Calculated properties

Task: estimate the transition-state theory on r²SCAN+rVV10 result for the reaction O-H* + SiHCl3 → O-SiCl3* + H2 on SiOCH model surface of methylated a-SiO2 (2.8 Si-CH3/nm², 1.4 OH/nm²) (at a gas pressure of 10 Pa, in a 1.45 nm² simulation cell) (remark: this method missed its lab check on sticking probabilities; one patch of a glass that a learned potential made; the slab may have a lower form; with estimated vibrations).
Answer: lg(A/s⁻¹) for the forward reaction of the adsorbed reactant, T = 250 °C 11.2 and log10 of the forward rate constant from the adsorbed state (s⁻¹) at 250 °C -2.8